{"compound": "monoclinic Al₄Hf₉C₆", "space_group": "C2/m, #12", "method": "DFT (r2SCAN)", "magnetic moment per atom [μB per atom]": 0.00}
{"compound": "cubic Ir₂FeLi", "space_group": "Fm-3m, #225", "system": "(110)-oriented surface", "method": "DFT (r2SCAN)", "E_surf [J/m2]": 2.19}
{"compound": "cubic GaPtSi", "space_group": "F-43m, #216", "method": "DFT (r2SCAN)", "volume per atom [Å^3/atom]": 16.6}
{"compound": "TcIn15Al16Sb31Se", "space_group": "Cm", "method": "r2SCAN+rVV10", "ΔHf [eV/atom]": -0.18}
{"compound": "triclinic Mo₂Nb₉C₉", "space_group": "P-1, #2", "system": "(1-13)-oriented surface", "method": "DFT (r2SCAN)", "E_surf [J/m2]": 1.91}
{"compound": "Bi2Ti5O4", "space_group": "I4/mmm", "method": "DFT (r2SCAN)", "ΔHf [eV/atom]": -1.96}
{"compound": "cubic W₃Ba₄S₇", "space_group": "Fm-3m, #225", "method": "DFT (r2SCAN)", "modulus of rigidity [GPa]": 21, "Young's modulus [GPa]": 55}
{"compound": "monoclinic SnCuAgTe₃", "space_group": "P2₁/m, #11", "system": "(102)-oriented surface", "method": "r2SCAN+rVV10", "WF [eV]": 5.06}
{"compound": "triclinic SiTeS", "space_group": "P-1, #2", "method": "G0W0 from r2SCAN (with r2SCAN's spin-orbit coupling added)", "calculated lowest direct G₀W₀ quasiparticle gap including SOC [eV]": 2.76, "calculated difference between the direct and fundamental band gaps (G0W0+SOC) [eV]": 0.25}
{"compound": "orthorhombic SnZnN₂", "space_group": "Pmc2₁, #26", "method": "DFT (r2SCAN)", "magnetic moment per atom [μB per atom]": 0.00}
{"compound": "tetragonal ordered K₀.₅Na₀.₅ThMg₂P₂N", "space_group": "P4mm, #99", "method": "r2SCAN+rVV10", "magnetic moment per atom [μB per atom]": 0.00}
{"compound": "La4W6O23F", "space_group": "P-1", "method": "hybrid DFT (HSE06)", "calculated SOC-corrected band gap [eV]": 2.11, "ρ [g/cm3]": 6.58, "energy above the convex hull of competing phases [meV per atom]": 45}
{"compound": "LiTlBa2Mg4Cr2O8(PO4)4", "space_group": "R3", "method": "r2SCAN+rVV10", "calculated band-gap energy [eV]": 2.89}
{"compound": "tetragonal ordered InSb₀.₅As₀.₅", "space_group": "P4₁2₁2, #92", "method": "r2SCAN+rVV10", "magnetic moment per atom [μB per atom]": 0.00}
{"compound": "rhombohedral Bi₄AgTe₃", "space_group": "R-3m, #166", "system": "(0001)-oriented surface", "method": "r2SCAN+D4", "E_surf [J/m2]": 0.24}
{"compound": "hexagonal Ho₂Rb₃I₉", "space_group": "P6₃/m, #176", "method": "r2SCAN+rVV10", "ρ [g/cm3]": 3.59, "energy above the convex hull of competing phases [meV per atom]": 42}
{"compound": "hexagonal Ga₁₂La₅Ba₃", "space_group": "P-6m2, #187", "method": "r2SCAN+rVV10", "ΔHf [eV/atom]": -0.71}
{"compound": "orthorhombic Co₆HfScB₄", "space_group": "Pmmm, #47", "system": "(100)-oriented surface", "method": "DFT (r2SCAN)", "E_surf [J/m2]": 2.64}
{"compound": "SnB2O4", "space_group": "Ama2", "method": "hybrid DFT (HSE06)", "calculated minimum vertical gap between the valence and conduction bands [eV]": 4.74, "calculated SOC-corrected band gap [eV]": 4.61}
{"compound": "orthorhombic Zr₅CSb₃", "space_group": "Pnma, #62", "method": "DFT (r2SCAN)", "elongation of the equilibrium crystal shape": 1.1, "equilibrium morphology flatness": 1.19, "dominant facet family's share of the equilibrium crystal shape (ECS) area [%]": 29, "mean specific surface energy of the Wulff polyhedron [J/m2]": 1.02, "formation energy at a particle size of 5 nm [eV/atom]": -0.510, "Wadell sphericity of the Wulff polyhedron": 0.93}
{"compound": "tetragonal ordered CaGe₀.₅Si₀.₅N₂", "space_group": "I-4, #82", "method": "DFT-PBEsol", "calculated minimum vertical gap between the valence and conduction bands [eV]": 3.66}
{"compound": "trigonal CoGa₅B₆O₁₈", "space_group": "P321, #150", "method": "DFT (r2SCAN)", "modulus of rigidity [GPa]": 123, "Young's modulus [GPa]": 311}
{"compound": "orthorhombic AlCuTh₂", "space_group": "Amm2, #38", "method": "DFT (r2SCAN)", "B0 [GPa]": 70}
{"compound": "monoclinic Ir₁₆Sr₅O₃₂", "space_group": "Cm, #8", "method": "DFT (r2SCAN)", "modulus of rigidity [GPa]": 39, "Young's modulus [GPa]": 100}
{"compound": "tetragonal Mg₂LaPN₄", "space_group": "I-42m, #121", "method": "r2SCAN+U ΔSCF, scaled to measurement", "estimated lowest 4f→5d absorption energy of Ce³⁺ [eV]": 2.49}
{"compound": "ErRh4B4", "space_group": "Ccce", "method": "DFT (r2SCAN)", "remark": "4f moments left out", "magnetic moment per atom [μB per atom]": 0.00, "observed": "ErRh4B4 (P42/nmc): saturation moment per atom = 0.944 μB (saturation moment, printed per Er)"}
{"compound": "orthorhombic NdNa₅O₄", "space_group": "Immm, #71", "system": "(121)-oriented surface", "method": "DFT (r2SCAN)", "E_surf [J/m2]": 0.58}
{"compound": "cubic Hf₃UC₄", "space_group": "Pm-3m, #221", "system": "(100)-oriented surface", "method": "DFT (r2SCAN)", "remark": "on the UHfC2 side of (100), N next to U, H to C", "adsorption energy ΔE_ads of NH₃ dissociated into neighboring fragments, calculated with r2SCAN [eV]": -0.60}
{"compound": "monoclinic Bi₅Ti₃LaNa", "space_group": "C2/m, #12", "method": "r2SCAN+rVV10", "magnetic moment per atom [μB per atom]": 0.00}
{"compound": "rhombohedral UCaSb₂", "space_group": "R-3m, #166", "method": "DFT (r2SCAN)", "calculated minimum vertical gap between the valence and conduction bands [eV]": 0.22}
{"compound": "tetragonal Sn₆TiO₈", "space_group": "I-4, #82", "method": "r2SCAN+rVV10", "hydrogenic donor ionization energy ED [meV]": 46.9, "effective donor Bohr radius aD [Å]": 10.5, "total (electronic + ionic) dielectric constant ε0 for screening of a point charge": 14.8}
{"compound": "HfGaGe", "space_group": "Cmcm", "method": "DFT-PBEsol", "volume per atom [Å^3/atom]": 17.4}